DFT results

crystal	symmetry	theory	Debye temperature from elastic wave velocities [K]
Hf₂OTi	Cc, #9	r²SCAN	337.1